Calculated properties

CuPt-ordered InGaP₂ [No. 160], neutral P monovacancy (next to 1 Ga and 3 In), 28-atom cell, from the pure elements; LDA (remark: doubtful: it includes the strain energy of another functional's geometry); formation energy: 2.38 eV
4H-SiC, neutral C monovacancy (site 2 of 2), 32-atom cell, C-rich; PBEsol (remark: doubtful: it includes the strain energy of another functional's geometry); formation energy: 3.87 eV
SrCu2Sb2 [P4/nmm], neutral Cu-on-Sb antisite (4-fold site), 30-atom cell, from the pure elements; PBE+D3(BJ) (remark: doubtful: it includes the strain energy of another functional's geometry); formation energy: 0.49 eV
Si₄C₃Ge [No. 115], neutral Si monovacancy (next to 4 C), 32-atom cell, from the pure elements; PET-MAD-S 1.6 (machine-learned potential); formation energy: 4.80 eV
In₂PAs [No. 160], neutral In interstitial, 32-atom cell, from the pure elements; PBEsol (remark: doubtful); formation energy: 2.73 eV
SnSi3O8 [Cmmm], neutral Si vacancy (site 2 of 2), 24-atom cell, from the pure elements; PBEsol (remark: doubtful: the cell isn't fully relaxed); formation energy: 13.52 eV
CdZnTe2 [P3m1], neutral Cd vacancy, 36-atom cell, from the pure elements; PBEsol; formation energy: 2.06 eV
AlB5N3P3 [Cm], neutral N vacancy (site 2 of 3), 36-atom cell, from the pure elements; r2SCAN+D3(BJ) (remark: doubtful: it includes the strain energy of another functional's geometry); formation energy: 3.97 eV